When the InAs/In$_{0.4375}$Al$_{0.5625}$As$_{0.1875}$Sb$_{0.8125}$ interface on a (110) GaSb substrate is calculated with HSE06 + SOC, the CBO (In$_{0.4375}$Al$_{0.5625}$As$_{0.1875}$Sb$_{0.8125}$ − InAs) is 1.270 eV, the VBO (InAs − In$_{0.4375}$Al$_{0.5625}$As$_{0.1875}$Sb$_{0.8125}$) is -0.426 eV, the calculated energy gap of InAs is 0.253 eV and the calculated energy gap of In$_{0.4375}$Al$_{0.5625}$As$_{0.1875}$Sb$_{0.8125}$ is 1.098 eV.
When a LaMg$_{3}$(110)/CaCl$_{2}$(010) Schottky contact is calculated with r2SCAN+rVV10 with HSE06 band edges (remark: this method failed a lab check: a barrier's change between two metals on one substrate), the n-SBH is 2.24 eV and the p-SBH is 4.80 eV.
When N in place of Si at the interface of TiSi(001) on Si(111) (1.95×10¹⁴ per cm²) is calculated with r2SCAN (remark: another sort of site lies lower; a lone dopant may differ; an idealized interface; this method failed its lab check), the barrier height for electrons (Φ$_{B}$,n) is 0.11 eV and the p-type Schottky barrier height is 0.66 eV.
We ran r2SCAN+rVV10 with HSE06 band edges on a TmIn$_{3}$(111)/ZrSe$_{2}$(0001) Schottky contact (remark: this method failed a lab check: a barrier's change between two metals on one substrate; 4f levels left out) and found that its n-SBH is 0.17 eV and its p-SBH is 0.68 eV.
When ZrPd3 on β-Ga2O3(100) is calculated with r2SCAN with HSE06 band edges (remark: this method failed its lab check), the n-SBH is 0.39 eV and the p-SBH is 3.79 eV.
We ran r2SCAN with HSE06 band edges on Zr$_{3}$Si$_{2}$ on a H-terminated diamond(100) substrate (remark: this method failed its lab check) and found that its n-SBH is 4.49 eV and its p-SBH is 0.81 eV.
We ran r2SCAN+rVV10 on BaSe(100) with a Hf$_{2}$Si(001) overlayer (remark: this method failed a lab check: work of separation) and found that its W$_{sep}$ is 1.25 J/m^2.
We ran r2SCAN with HSE06 band edges on YIn on a Si(111) substrate (remark: this method failed its lab check) and found that its n-SBH is 0.35 eV and its p-SBH is 0.77 eV.
We ran r2SCAN+rVV10 with HSE06 band edges on a PdCu$_{3}$(111)/MoSe$_{2}$(0001) Schottky contact (remark: this method failed a lab check: a barrier's change between two metals on one substrate) and found that its n-SBH is 0.56 eV and its p-SBH is 0.84 eV.
When WSSe on MoS2 is calculated with HSE06 with r2SCAN's spin-orbit shift, the calculated energy gap of MoS$_{2}$ is 2.074 eV and the calculated energy gap of WSSe is 1.904 eV.
We ran r2SCAN+rVV10 with HSE06 band edges on Ag(111) deposited on β-gallia-structured Al$_{2}$O$_{3}$(100) and found that its n-SBH is 2.66 eV. Measurements on Ag on Al2O3 find a Schottky barrier for electrons of 2.71 eV (film, 77 K, 2.5 nm thermally grown AlOx tunnel barrier, Fowler-Nordheim tunnelling onset).
When the InGaAs (62.5% In)/AlAsSb (56.25% Sb) interface on a (001) InP substrate is calculated with HSE06 + SOC, the CBO (AlAs$_{0.4375}$Sb$_{0.5625}$ − In$_{0.625}$Ga$_{0.375}$As) is 0.974 eV, the VBO (In$_{0.625}$Ga$_{0.375}$As − AlAs$_{0.4375}$Sb$_{0.5625}$) is -0.030 eV, the calculated energy gap of In$_{0.625}$Ga$_{0.375}$As is 0.536 eV and the calculated energy gap of AlAs$_{0.4375}$Sb$_{0.5625}$ is 1.480 eV.